Simulation summary

(110) silicon with a SiO2 overlayer, Si dangling bond (backed by three Si, a centre of the Pb family) near the interface, 0.9 Å into the Si from interface 1, total charge 0, reaction: Si• + HCl → Si-Cl + H
functional: HISS
remark: one path at one site in one model; the released atom ends up bonded, not free; not checked against measurements
energy of the initial state relative to the neutral dangling bond alone and HCl in the gas: 1.08 eV
energy of the transition state relative to the neutral dangling bond alone and HCl in the gas: 1.39 eV
energy of the final state relative to the neutral dangling bond alone and HCl in the gas: 0.09 eV
reaction energy from separated reactants to separated products: 0.71 eV